When orthorhombic RhZnScO₄ (space group #74) is calculated with DD-RSH-CAM, the calculated widest gap near the Fermi level is 4.077 eV and the calculated gap between filled and empty levels is 4.077 eV. When Raᵢ (q = 0) in trigonal FeRaLiF₆ (space group #149) (27-atom supercell, referenced to the pure elements) is calculated with mBEEF (remark: doubtful: it includes the strain energy of another functional's geometry), the formation energy is -2.38 eV. When Lu_Y in cubic Laves phase Co₂Y (space group #227) (1/8 substitution) is calculated with SevenNet-l3i5 (machine-learned potential), the substitution energy is -0.30 eV. We ran MACE-MPA-0 (machine-learned potential) on orthorhombic V₅Si(0 1 0) surface (space group #65) (film 6.1 angstroms in thickness) and found that its surface energy is 3.00 J/m². We ran AM05 on tetragonal CuNi₄Pt₅ (space group #123) and found that its density of states within about 0.4 eV of the Fermi level is 1.624 states/eV per atom and its largest spin moment on one atom is 0.000 μB. When Hg_In (site 4 of 4) in tetragonal In₉LaCa₂ (space group #123) (1/18 substitution) is calculated with DFT-r2SCAN, the substitution energy is 0.13 eV. When a (10-10) film of ScPtSn (about 8 Å thick) is calculated with DFT-PBEsol, the calculated band gap is 0.00 eV. When tetragonal Bi₂IrSc₄ (space group #140) is calculated with DFT (LDA), the density of states within about 0.4 eV of the Fermi level is 0.720 states/eV per atom. When cubic Al₂FeMn (space group #225) is calculated with DFT-PBEsol, the largest spin moment on one atom is 2.135 μB, the shear modulus (Hill average) is 36.58 GPa, the Young's modulus (Hill average) is 102.4 GPa and the Poisson's ratio (Hill average) is 0.399. When tetragonal ordered GaP₀.₈Sb₀.₂ (space group #82) is calculated with DFT-PBEsol, the transverse speed of sound in a polycrystal is 3.225 km/s and the elastic Debye temperature is 382.8 K. We ran r²SCAN+rVV10 on the (0001) surface of CrRh2 (space group P63/mmc) (19.1 Å film) and found that its surface energy is 1.88 J/m². When zirconium-site vanadium in monoclinic Nb₂ZrMgO₈ (space group #3) (1/4 substitution) is calculated with DFT-HSE06, the substitution energy is 3.37 eV.